HSE06 gives a Ga monovacancy adjacent to O at the As position in gallium arsenide (GaAs) (charge 0, spin 1, about Cs symmetry, nucleus: As with 4 Ga at 2.45 to 2.48 Å, 4.13 Å from the atom with the most spin, mean of 2 alike) a quadrupole coupling eQVzz/h of ⁷⁵As of 15.7 MHz, a field-gradient asymmetry η of 0.44, a net spin on the atom (in its Voronoi cell) of 0.038 electrons, a net s spin on the atom (in its PAW sphere) of 0.002 electrons and a net p spin on the atom (in its PAW sphere) of 0.021 electrons.